First-principles data

[HSE06 on r2SCAN geometries] amorphous InGaZnO_x (In/Ga/Zn molar ratio 2/1/1), Ga atom (bonded to 5 O at 1.87 to 2.03 Å), defect-free quenched configuration #4 (remark: such values missed their lab check; a learned potential made the glass): ⁷¹Ga quadrupole coupling constant (C_Q) = -6.3 MHz
[HSE] HZO in Pc, monoclinic, H_i-F_O complex, ordered phase of the alloy, minimum-energy defect configuration at each q (remark: not checked against measurements): relaxation volume at charge -2, Fermi level at the top of the valence band = 6.9 Å³, relaxation volume (charge state -2, electron reservoir at the CBM) = 3.4 Å³, ∂E^f/∂ε_biax, (001) plane, tensile ε > 0, q = -2, E_F = VBM = -38 meV/%, strain coefficient of the formation energy for uniaxial stress along [100], tension positive, charge state q = -2, E_F = VBM = 46 meV/%
[r2SCAN (VASP)] GaAs in F-43m, Sn on Ga's site at the antiphase boundary on (110), after sliding sideways from the ideal structure, charge +1, relative to its site in the bulk (remark: not checked against measurements): E_site at d = 0.9 Å from the fault center (neighbors: 1 Ga, 3 As) = -0.271 eV, site energy ΔE for 4-fold As coordination, 3.0 Å from the central plane of the planar defect = -0.005 eV, site energy ΔE for 4-fold As coordination, 5.0 Å from the central plane of the planar defect = -0.001 eV, site energy ΔE for 4-fold As coordination, 7.0 Å from the central plane of the planar defect = -0.009 eV
[ωB97X-D3(BJ)] gaseous MoCp(NH2)⁺, quartet, cation of: amido(cyclopentadienyl)molybdenum: net Hirshfeld charge on the Mo atom = 0.77 e, charge on the Cp moiety from Hirshfeld population analysis = 0.28 e, q_Hirshfeld(NH2 ligand) = -0.05 e, Hirshfeld spin population ρ_spin(Mo) = 2.73, Hirshfeld spin population on the Cp ligand = 0.22, sum of Hirshfeld atomic spin populations over the amido ligand = 0.06
[RPA on r2SCAN's orbitals] an extra K atom in hydrogenated amorphous silicon carbonitride (SiCN:H) with 39% H, charge +1, mean over cells (remark: not checked against measurements; the glass is a bond-switching model; from 1 of 4 cells): Δ(migration barrier) vs r2SCAN, 10 Å from the lowest-energy site = 0.06 eV
[r2SCAN-D4//ωB97X-D3(BJ)] dipolar dissociation (DD) channel e⁻ + Ba(OH)2 → [OH]⁻ + [Ba(OH)]⁺ + e⁻ (gas phase) (remark: not checked against measurements): thermodynamic threshold energy at 0 K = 7.25 eV
[B2GP-PLYP-D3(BJ)//ωB97X-D3(BJ)] gas-phase dissociation SnEt2Cl2 → SnEtCl2 + C2H5 (remark: not checked against measurements): bond dissociation energy D_0 = 2.66 eV
[r2SCAN+rVV10] amorphous HfO2 with 6.7 OH per nm², inhibitor layer of CF3COOH (bound by CF3COOH + OH* → C2O2F3* + H2O), 1.19 nm² cell, 0.8 molecules per nm² (remark: one patch of a glass that a learned potential made): mean interatomic distance of the O-Hf bonds to the surface = 2.25 angstrom, mean Bader charge of the largest adsorbed fragment of a molecule = -0.80 e, Δμ per cell vs. the uninhibited surface (positive for positive end outward) = -0.17 e Å
[binary-encounter-Bethe (BEB) theory on Hartree-Fock orbitals with an ωB97M-V threshold] gaseous CO2, name: carbon dioxide: maximum of the total ionization cross section σ_ion(E) for electron collisions = 3.76 Å²
[ωB97M-V with measured sublimation enthalpies] reaction Ru(dmpd)2(g) + 39/2 O2(g) → Ru(s) + 14 CO2(g) + 11 H2O(g), dmpd: 2,4-dimethylpentadienyl (remark: this method missed its lab check): ΔH_rxn(298 K) = -84.61 eV
[HSE06 on r2SCAN geometries] amorphous InGaZnO_x (In/Ga/Zn molar ratio 2/2/1), O atom (bonded to 2 In and 2 Ga at 1.87 to 2.28 Å), defect-free quenched configuration #8 (remark: such values missed their lab check; a learned potential made the glass): nuclear quadrupole coupling constant C_Q of ¹⁷O = 2.54 MHz
[scalar-relativistic r2SCAN] single gas-phase pair of neutral Os and Pb atoms, lowest electronic state found, unrestricted calculation: N↑ − N↓ at 0.5 Å separation = 2, N↑ − N↓ at 0.6 Å separation = 0.00, N↑ − N↓ at 0.7 Å separation = 0.00, N↑ − N↓ at 0.8 Å separation = 0.00, N↑ − N↓ at 0.9 Å separation = 0.00, N↑ − N↓ at 1 Å separation = 0.00
[r2SCAN with semicore states] amorphous ternary oxide containing indium and gallium in a mole ratio of 1 to 2, O atom (bonded to 2 In and 1 Ga at 1.88 to 2.13 Å), defect-free quenched configuration #2 (remark: such values missed their lab check; a learned potential made the glass): nuclear quadrupole coupling constant C_Q of ¹⁷O = 4.89 MHz
[DD-RSH-CAM] α-Bi2Te3, Al on Bi's site (remark: a further charge may be stable; this method missed its lab check): only stable charge state q = 0.00 e
[ωB97M-V//r2SCAN+rVV10] fluorinated (0001)-oriented alpha-phase Al2O3, fluorine areal density 10.2×10¹⁴ cm⁻², ligand transfer F* + Hhfac → hfac* + HF, which hands hfac to a top Al atom (originally bonded to 2 O and 2 F), 1.37 nm² slab cell (remark: not checked against measurements; the starting site has a lower form): ΔE_ads before reaction (negative if bound) = -1.28 eV, ΔE_rxn (separated reactants → separated products) = -0.73 eV, energy of reaction from the isolated reactants to the adsorbed products, without desorption = -0.98 eV, reaction energy of the product desorption step = 0.25 eV
[transition-state theory on r2SCAN+rVV10] isolated Ru adatom on Pt(100) (remark: this method missed its lab check on barriers; the prefactor is assumed, and may be tenfold off): per-path rate constant for adatom exchange with a surface atom at 25 °C = 590000 s⁻¹, per-path rate constant for adatom exchange with a surface atom at 100 °C = 1.3e+07 s⁻¹, per-path rate constant for adatom exchange with a surface atom at 250 °C = 4.6e+08 s⁻¹, per-path rate constant for adatom exchange with a surface atom at 400 °C = 3.3e+09 s⁻¹
[r²SCAN] hafnium silicate in I41/amd, tetragonal, point defect V_Si, overall spin moment 2 μB when the defect charge is -2, 1 μB when it is -3 (remark: one charge is never the lowest (negative U); the spin is unsure; the carrier changes its orbital on the way; from an extrapolated curve; such barriers missed their lab check, and real ones can be far lower): classical barrier to hole trapping by the defect in charge state -3, from configuration-coordinate curves = 0.19 eV
[PBE0-D3(BJ)] gaseous [Sc(SH)3]2: permanent dipole moment = 0.62 D, HOMO energy level = -7.59 eV, computed HOMO-LUMO energy gap = 4.50 eV, zero-point vibrational energy = 151.2 kJ/mol, standard entropy S° at 298 K = 544 J/(mol K), harmonic wavenumber of the most intense infrared absorption = 455 cm^-1
[HSE] amorphous ternary oxide containing indium and gallium in a mole ratio of 1 to 5, O vacancy (charge +1; the missing O was bonded to 3 Ga; nearest metals Ga at 1.7 Å, Ga at 1.9 Å, Ga at 2.2 Å, Ga at 3.4 Å and Ga at 3.5 Å) (remark: not checked against measurements; a learned potential made the glass): energy relative to the average of the states with one more and one fewer electron (positive means this form is never stable) = 1.13 eV
[GGA-PBEsol] BaTiO3 perovskite with 2 Ga on Ti sites and 1 oxygen vacancy per 8 f.u., minimum-energy configuration among those sampled, fully optimized, P4mm symmetry, a ≤ b ≤ c in pseudocubic notation (remark: the same calculation in r2SCAN+rVV10 missed its lab check; the cell is polar, so this may be a frozen ferroelectric's response): polar soft-mode frequency ω_SM along a = 57 cm^-1, soft-mode frequency ω_s in the b direction = 57 cm^-1, frequency of the soft mode polarized along c = 141 cm^-1, a-axis soft-mode contribution normalized to the a-axis ionic dielectric constant = 0.94, soft-mode share of the b-axis lattice permittivity = 0.94, Δε_soft/ε_ion along c = 0.10
[binary-encounter-Bethe (BEB) theory on Hartree-Fock orbitals with an ωB97M-V threshold] gaseous YCl3(AsH3), name: (arsine)trichloroyttrium (remark: not checked against measurements; its ionization threshold is unsure; Hartree-Fock's electronic state may differ from DFT's): electron-impact ionization rate constant (Maxwellian EEDF, T_e = 2 eV) = 3.5e-16 m³/s, electron-impact ionization rate constant (Maxwellian EEDF, T_e = 3 eV) = 3.5e-15 m³/s, electron-impact ionization rate constant (Maxwellian EEDF, T_e = 5 eV) = 2.5e-14 m³/s, electron-impact ionization rate constant (Maxwellian EEDF, T_e = 10 eV) = 1.3e-13 m³/s
[RPBE on rescaled rev-vdW-DF2 geometries] Mo(110) with one Mo atom 2.1 Å below the surface replaced by Ni (remark: the same calculation in rev-vdW-DF2 missed its lab check on pure metals): formation energy of substitutional Ni with respect to elemental solid Mo and ferromagnetic bulk Ni = 0.77 eV, E_seg (vs. equivalent site 4.4 Å deep, negative when this site is preferred) = -0.05 eV
[transition-state theory on ωB97M-V//PBE0-D3(BJ) with Lindemann falloff] the gas-phase reaction vtms → SiH(CH3)3 + C2H2, vtms: vinyltrimethylsilane, SiC5H12 (remark: this method missed its lab check on main-group rates): log10 of the rate coefficient in s⁻¹ at 300 °C with N2 as bath gas at 100 Pa = -20.5
[PBEsol + transition-state theory with r2SCAN vibrations] AlHf in Cmcm, orthorhombic, point defect Hf_i (remark: the same calculation in r2SCAN missed its lab check on diffusion in compounds; its lowest form is Hf on Al's site plus Al interstitial): log10 of the defect diffusion coefficient along the c axis in cm²/s at 300 °C = -12.8
[CCSD(T)//ωB97X-D3(BJ)] gas-phase dissociation SiH3(NMe2) → SiH2(NMe2) + H (remark: not checked against measurements): bond dissociation energy D_0 = 3.78 eV
[optB88-vdW//rev-vdW-DF2] surface reaction Si3H8(a) → SiH3SiH2(a) + SiH3(a) on NiSi(010) terminated by both Ni and Si atoms (cell with b < a < c) (remark: the same calculation in rev-vdW-DF2 missed its lab check): E_TS − E(gas-phase reactant) = -0.60 eV
[scalar-relativistic r2SCAN] single gas-phase pair of neutral Al and Br atoms, lowest-energy electronic solution found, head-on encounter, energy as E_CM (remark: not checked against measurements): apsis of the collision at 1000 eV = 0.4888 angstrom, apsis of the collision at 3000 eV = 0.3205 angstrom
[PBEsol ΔSCF on r2SCAN+rVV10 geometries] bare Cu(111), Ga atom (bonded to C, and to 3 Cu of the surface) of intact adsorbed GaMe, coverage 1.14 per nm² (remark: not checked against measurements): core-level Ga 2p3/2 binding-energy shift (relative to Ga bonded to C in gaseous GaMe, after adding the adsorbate-free surface's work function) = -2.81 eV
[CCSD(T)//ωB97X-D3(BJ)] SnF3(OH) → SnF2(OH) + F (gas phase) (remark: not checked against measurements): bond dissociation energy D_0 = 4.76 eV
[ωB97X-D3(BJ)] gaseous ZnH⁻, singlet, anion of: zinc monohydride: internuclear separation R(Zn–H) = 1.794 angstrom
[DD-PBE0] F occupying the oxygen site in a-In2O3, O site, d(O–In) = 2.17, 2.18, 2.29, 2.37 Å in the pristine structure (remark: a learned potential made the glass; not checked against measurements; one site in one model): V_O filling energy per ½F2 (charge +2 vacant, +1 occupied, ε_F at the CBM, negative if energy is released) = -3.76 eV
[r²SCAN] bulk SnO2 (P42/mnm) in which Mo substitutes for 6.25 mol% of the Sn (dopant density 1.7×10²¹ cm⁻³), periodic dopants in the neutral charge state, lattice vectors of the r2SCAN-relaxed undoped host, spin-orbit effects omitted (remark: not checked against measurements; dopant states pin the Fermi level, so the carrier count is an estimate): height of the Fermi level above the conduction band bottom = 0.198 eV